DFT results

## cubic Sr₃Rh₄Bi₄ (I-43m)
r2SCAN+rVV10 results
mean Bader basin volume (Sr): 21.1 Å³
mean Bader basin volume (Rh): 22.0 Å³
mean Bader basin volume (Bi): 33.0 Å³

## BaZrBi2 (R-3m)
r2SCAN+rVV10 results
mean Bader basin volume (Ba): 29.5 Å³
mean Bader basin volume (Zr): 17.9 Å³
mean Bader basin volume (Bi): 44.2 Å³

## monoclinic BaAu₂BiAs (P2₁/m)
r2SCAN+rVV10 results
mean Bader basin volume (Ba): 26.2 Å³
mean Bader basin volume (Au): 25.3 Å³
mean Bader basin volume (Bi): 29.3 Å³
mean Bader basin volume (As): 21.7 Å³

## BaAu2Zn2 (P4/nmm)
DFT-r2SCAN results
mean Bader basin volume (Ba): 25.8 Å³
mean Bader basin volume (Au): 27.6 Å³
mean Bader basin volume (Zn): 16.2 Å³

## monoclinic Cs₂PdH₄F₁₀ (P2₁/c)
DFT-r2SCAN results
mean Bader basin volume (Cs): 34.6 Å³
mean Bader basin volume (Pd): 10.4 Å³
mean Bader basin volume (H): 1.0 Å³
mean Bader basin volume (F): 16.5 Å³

## tetragonal LaCu₄P₃ (P4/nmm)
DFT-r2SCAN results
mean Bader basin volume (La): 19.7 Å³
mean Bader basin volume (Cu): 12.3 Å³
mean Bader basin volume (P): 18.0 Å³

## tetragonal LaMnNiP₂ (I-4m2)
DFT-r2SCAN results
mean Bader basin volume (La): 21.3 Å³
mean Bader basin volume (Mn): 11.1 Å³
mean Bader basin volume (Ni): 12.6 Å³
mean Bader basin volume (P): 20.5 Å³

## orthorhombic K₂NaBiSb₂ (Ibam)
r2SCAN+rVV10 results
mean Bader basin volume (K): 25.7 Å³
mean Bader basin volume (Na): 10.9 Å³
mean Bader basin volume (Bi): 34.6 Å³
mean Bader basin volume (Sb): 61.5 Å³

## monoclinic BaCuO₂ (barium cuprate) (C2/m)
r2SCAN+U results
mean Bader basin volume (Ba): 26.0 Å³
mean Bader basin volume (Cu): 24.8 Å³
mean Bader basin volume (O): 18.6 Å³

## orthorhombic LaAgAl₂Si (Imm2)
DFT-r2SCAN results
mean Bader basin volume (La): 22.8 Å³
mean Bader basin volume (Ag): 23.4 Å³
mean Bader basin volume (Al): 14.0 Å³
mean Bader basin volume (Si): 26.7 Å³

## orthorhombic Ti₆FeIn₂ (Amm2)
DFT-r2SCAN results
mean Bader basin volume (Ti): 13.7 Å³
mean Bader basin volume (Fe): 21.2 Å³
mean Bader basin volume (In): 28.0 Å³

## orthorhombic Hf₅Bi (Cmmm)
DFT-r2SCAN results
mean Bader basin volume (Hf): 20.8 Å³
mean Bader basin volume (Bi): 30.9 Å³

## triclinic MnNi₆Ir₂ (P-1)
DFT-r2SCAN results
mean Bader basin volume (Mn): 9.6 Å³
mean Bader basin volume (Ni): 10.7 Å³
mean Bader basin volume (Ir): 16.2 Å³

## C2H4N6O (Pnn2)
r2SCAN+rVV10 results
mean Bader basin volume (C): 5.8 Å³
mean Bader basin volume (H): 3.4 Å³
mean Bader basin volume (O): 17.9 Å³
mean Bader basin volume (N): 13.2 Å³

## C6H10Cl4N2Pt (P21/c)
r2SCAN+rVV10 results
mean Bader basin volume (N): 17.2 Å³
mean Bader basin volume (H): 6.2 Å³
mean Bader basin volume (Pt): 13.6 Å³
mean Bader basin volume (C): 9.5 Å³
mean Bader basin volume (Cl): 30.5 Å³

## monoclinic Y₄Sc₂C₃S₃ (C2/c)
DFT-r2SCAN results
mean Bader basin volume (Y): 14.0 Å³
mean Bader basin volume (Sc): 10.5 Å³
mean Bader basin volume (C): 20.1 Å³
mean Bader basin volume (S): 26.1 Å³

## cubic Sc₆Sn₂B (Fm-3m)
DFT-r2SCAN results
mean Bader basin volume (Sc): 14.1 Å³
mean Bader basin volume (Sn): 42.1 Å³
mean Bader basin volume (B): 20.3 Å³

## monoclinic ScTiMo₂C₃ (Cm)
DFT-r2SCAN results
mean Bader basin volume (Sc): 9.5 Å³
mean Bader basin volume (Ti): 9.2 Å³
mean Bader basin volume (Mo): 15.3 Å³
mean Bader basin volume (C): 12.0 Å³

## monoclinic C₁₀H₉ClN₂O₄ (P2₁)
r2SCAN+rVV10 results
mean Bader basin volume (C): 8.8 Å³
mean Bader basin volume (H): 5.5 Å³
mean Bader basin volume (O): 16.2 Å³
mean Bader basin volume (N): 10.4 Å³
mean Bader basin volume (Cl): 27.1 Å³

## MgCrO3 (P-1)
r2SCAN+U results
mean Bader basin volume (Mg): 4.7 Å³
mean Bader basin volume (Cr): 6.8 Å³
mean Bader basin volume (O): 12.5 Å³

## monoclinic Ni₃SnSb₅ (P2/m)
DFT-r2SCAN results
mean Bader basin volume (Ni): 14.3 Å³
mean Bader basin volume (Sn): 22.8 Å³
mean Bader basin volume (Sb): 24.7 Å³

## monoclinic Sr₄GeN₄ (P2₁/c)
DFT-r2SCAN results
mean Bader basin volume (Sr): 19.0 Å³
mean Bader basin volume (Ge): 10.2 Å³
mean Bader basin volume (N): 19.6 Å³

## orthorhombic BaMg₅Si₂ (Immm)
DFT-r2SCAN results
mean Bader basin volume (Ba): 29.9 Å³
mean Bader basin volume (Mg): 11.4 Å³
mean Bader basin volume (Si): 48.7 Å³

## V3PtBe8 (P3m1)
DFT-r2SCAN results
mean Bader basin volume (V): 11.3 Å³
mean Bader basin volume (Pt): 26.5 Å³
mean Bader basin volume (Be): 5.6 Å³

## monoclinic LiYIn₂Cl₆ (P2₁/c)
r2SCAN+rVV10 results
mean Bader basin volume (Li): 3.7 Å³
mean Bader basin volume (Y): 13.6 Å³
mean Bader basin volume (In): 29.9 Å³
mean Bader basin volume (Cl): 30.6 Å³

## orthorhombic Ca₂FeB₁₀ (Pbam)
DFT-r2SCAN results
mean Bader basin volume (Ca): 12.3 Å³
mean Bader basin volume (Fe): 11.1 Å³
mean Bader basin volume (B): 9.6 Å³

## monoclinic C₁₁H₁₄N₂O₂ (C2/c)
r2SCAN+rVV10 results
mean Bader basin volume (C): 8.1 Å³
mean Bader basin volume (H): 5.7 Å³
mean Bader basin volume (O): 17.0 Å³
mean Bader basin volume (N): 21.5 Å³

## monoclinic CrRh₃As₄ (Pm)
DFT-r2SCAN results
mean Bader basin volume (Cr): 10.5 Å³
mean Bader basin volume (Rh): 15.7 Å³
mean Bader basin volume (As): 16.9 Å³

## monoclinic Rb₂BaHgCl₆ (P2₁/c)
r2SCAN+rVV10 results
mean Bader basin volume (Rb): 28.6 Å³
mean Bader basin volume (Ba): 27.0 Å³
mean Bader basin volume (Hg): 19.7 Å³
mean Bader basin volume (Cl): 35.3 Å³

## hexagonal YSc₃Mg₃ (P6₃/m)
DFT-r2SCAN results
mean Bader basin volume (Y): 28.3 Å³
mean Bader basin volume (Sc): 25.3 Å³
mean Bader basin volume (Mg): 23.4 Å³

## Fe5Ir (Cmmm)
DFT-r2SCAN results
mean Bader basin volume (Fe): 11.3 Å³
mean Bader basin volume (Ir): 18.1 Å³

## monoclinic Mn₂Pd₈Sn (C2/m)
DFT-r2SCAN results
mean Bader basin volume (Mn): 11.1 Å³
mean Bader basin volume (Pd): 16.3 Å³
mean Bader basin volume (Sn): 15.4 Å³